Within r2SCAN, the (110) face of C1 Cl1 O2 Pb1 (C2/m, no. 12) (16.6 Å thick film) is found to have an ionization energy of 6.71 eV.
Within PBEsol, the (112̄0) face of Al2 Ga2 N3 P1 (R3m, no. 160) (6.5 Å thick film) is found to have an ionization energy of 5.01 eV.
The (110) face of Cs2 F6 Ga1 Rb1 (Fm3̄m, no. 225) (12.9 Å thick film) was studied in PBEsol, where its ionization energy equals 6.97 eV.
A sheet of CdAlCl4 (P-1) (2 layers) was studied in rev-vdW-DF2, where its ionization energy equals 6.66 eV.
Within HSE06+D3, a 2D slab of Bi5 Sb1 Se2 Te7 (Cm, no. 8) (2 monolayers) (remark: doubtful) is found to have an ionization energy of 5.40 eV.
Within SCAN+rVV10, a slab cut parallel to the (001) plane of Pb₂O₃ (lead sesquioxide) (~9 Å thick, outermost Pb replaced by Sn) is found to have an ionization energy of 5.65 eV.
A neutral selenium-on-tellurium antisite defect in a sheet of Hf3 S2 Se1 Te3 (36-atom simulation cell) was studied in r²SCAN+D3(BJ), where its ionization energy equals 5.01 eV.
Within HSEsol, a slab cut parallel to the (001) plane of GaBr₂ (gallium dibromide) (~10 Å thick, outermost Br replaced by Cl) is found to have an ionization energy of 7.51 eV.
Within PBEsol, the (010) face of Al5 As3 Sb2 (Imm2, no. 44) (10.4 Å thick film) is found to have an ionization energy of 5.06 eV.
The (001) face of Ir1 O4 Ta1 (C2/m, no. 12) (12.7 Å thick film) was studied in PBEsol, where its ionization energy equals 4.25 eV.
Within PBEsol, the (11-20) surface of MgAcReO6 (P312) (10.5 Å film) is found to have an ionization energy of 6.33 eV.
Within HSE06, the (101̄0) face of Ag2 Cl6 Mn1 Pb1 (R3̄, no. 148) (7.7 Å thick film) is found to have an ionization energy of 7.49 eV.
The (101̄0) face of Pb3 S2 Se4 Sn3 (P3̄m1, no. 164) (7.3 Å thick film) was studied in HSE06, where its ionization energy equals 5.22 eV.
The (110) face of Cl4 Mg1 Tl2 (C2/m, no. 12) (10.8 Å thick film) was studied in PBEsol, where its ionization energy equals 6.19 eV.
A 2D slab of ScOBr (scandium oxybromide) (Pmmn, no. 59) (2 monolayers) was studied in LDA, where its ionization energy equals 7.42 eV.
Within r²SCAN+D3(BJ), the (110) face of Ba1 O3 Sn2 (C2/c, no. 15) (15.0 Å thick film) is found to have an ionization energy of 4.57 eV.
Within r2SCAN, the (100) surface of orthorhombic LuFeO3 (Pnma) (11.0 Å film) is found to have an ionization energy of 4.92 eV.
Within optB88-vdW, the (010) face of Al2 As1 Sb1 (Pmc2₁, no. 26) (7.2 Å thick film) is found to have an ionization energy of 4.76 eV.
Within r²SCAN+rVV10, the (100) face of calcium metagermanate perovskite (Pnma, no. 62) (10.6 Å thick film) is found to have an ionization energy of 6.64 eV.
Within HISS+SOC, a slab cut parallel to the (100) plane of Ag1 Ga1 S4 Zn2 (~11 Å slab cut parallel to {110} of the tetragonal parent structure, with O occupying the outermost S sites) is found to have an ionization energy of 7.77 eV.
Within r²SCAN+D3(BJ), the (100) face of Ca2 Mo1 N3 (P1̄, no. 2) (9.8 Å thick film) is found to have an ionization energy of 2.65 eV.
Within HSEsol, the (010) face of Al2 In3 P3 Sb2 (Cm, no. 8) (8.4 Å thick film) is found to have an ionization energy of 5.59 eV.
Within r2SCAN, a tellurium dopant on a sulfur site (site 4 of 4) in a sheet of Hf3 S4 Se4 Ti1 (1 out of 12) is found to have an ionization energy of 6.00 eV.
Measurements on SnS (Pnma) find an ionisation energy of 4.71 eV (single crystal, 300 K, XPS). The (001) face of SnS (tin monosulfide) (P4/nmm, no. 129) (11.5 Å thick film) was studied in HSE06, where its ionization energy equals 4.62 eV.